(112̄0)-oriented SrMgCu₂Zn₂ surface (space group P3̄m1, no. 164), 4.3 Å thick film by PBEsol (remark: doubtful) → electronic DOS in a window of about ±0.2 eV centered on the Fermi energy 0.656 states/eV per atom
Cu₂ZnSnSSe₃ (space group P1, no. 1), P_S center, sublattice concentration 1/4 by optB86b-vdW (remark: doubtful: it includes the strain energy of another functional's geometry) → substitutional energy 1.2 eV
InGaAl2N4 (space group I-42m), neutral Ga-on-N antisite, 40-atom cell, from the pure elements by PBEsol → energy of formation 6.7 eV
(101̄0)-oriented GdPdTl surface (space group P6̄2m, no. 189), 6.7 Å thick film by HISS → total magnetic moment per atom 2.6 μB/atom
Sn₃S₅Se, P_S center (site 2 of 2) in a sheet, sublattice concentration 1/20 by HISS (remark: doubtful) → E_vac − E_CBM 6.4 eV
FeSi2 (space group P4/mmm), (001) surface, 20.4 Å film by TM (remark: doubtful: it includes the strain energy of another functional's geometry) → surface energy per unit area 2.4 J/m²
SrPb₂Se₃ (space group Immm, no. 71) by LDA → hole effective mass m_h* harmonically averaged over directions 0.224 m_0
D022 MoNi₃ by EAM (force field) → stiffness matrix element C11 136.2 GPa, stiffness matrix element C12 198.1 GPa, stiffness matrix element C13 127.4 GPa, stiffness matrix element C33 159.6 GPa, stiffness matrix element C44 90.52 GPa
A15 chromium by PBEsol → electronic DOS in a window of about ±0.4 eV centered on the Fermi energy 0.817 states/eV per atom
Hf4CN3 (space group P-3m1) by PET-MAD-S 1.6 (machine-learned potential) → average volume per atom 12 Å^3/atom
HfPt4In (space group P21/m), Co substituting for Pt (next to 3 Hf, 1 In and 8 Pt), 1 in 16 by HSE06 (remark: doubtful: it includes the strain energy of another functional's geometry) → substitutional energy 0.7 eV
MnCr2O8 (space group P-3), sheet, 1 layer by rVV10 → ΔH_f -1.8 eV/atom
Hf₂Pd₂Au, (001)-oriented film, thickness ≈ 10 Å, indices referred to the ordered cell, Ag substituted for the outermost Au by HSE06 → calculated band gap 0.0 eV
Y4Bi3 (space group I-43d), Cd substituting for Bi, 1 in 12 by PBEsol → substitutional energy 1.5 eV
Zn₅S₂SeTe₂ (space group Cm, no. 8), I_S center (site 1 of 2), sublattice concentration 1/6 by LDA (remark: doubtful: it includes the strain energy of another functional's geometry) → substitutional energy 2.0 eV
TiNbMoAl₂ (space group P1̄, no. 2) by r2SCAN → ρ_calc 5.987 g/cm³, average nearest-neighbor distance 2.657 Å, lattice parameter along the a axis 5.293 Å, unit cell dimension b 5.299 Å, cell parameter along the c axis 6.906 Å, average distance from Ti to its 14 nearest neighbors 2.944 Å
(001)-oriented Mg₂InBi surface (space group Pmmn, no. 59), 10.5 Å thick film by r2SCAN → electron work function 3.7 eV
V₂FeNiSn₂ (space group I4̄2d, no. 122) by PBEsol+DMFT → max. long-lived d moment (PM state) 0.093 μB, highest instantaneous on-site magnetic moment of the d electrons 1.950 μB
CaY₃Pt₈ (space group P3m1, no. 156), neutral Vac_Y center (next to 12 Pt and 4 Y), supercell size: 36 atoms by MS-B86bl → electronic DOS in a window of about ±0.4 eV centered on the Fermi energy 0.629 states/eV per atom
InGeS₃, neutral Ge_S center (site 3 of 3) in a sheet, supercell size: 30 atoms by r2SCAN (remark: doubtful) → ionization potential 5.5 eV
(112̄0)-oriented CaLaRh₄In₂ surface (space group P6̄m2, no. 187), 11.3 Å thick film by optB88-vdW → calculated band gap 0.0 eV
Ru (ruthenium) (space group R3̄m, no. 166), (0001) surface plane, 17.1 Å thick film by PBEsol → surface energy per unit area 2.9 J/m²
1T-tin diselenide (space group P3̄m1, no. 164), Co_Sn center, sublattice concentration 1/9 by HSE06 (remark: doubtful) → net spin magnetic moment per cell 1 μB
(100)-oriented In₂BSb₃ surface (space group I4̄m2, no. 119), 6.4 Å thick film by r2SCAN → average nearest-neighbor distance 2.574 Å, geometric slab thickness excluding atomic radii 5.202 Å, smallest interatomic separation 2.246 Å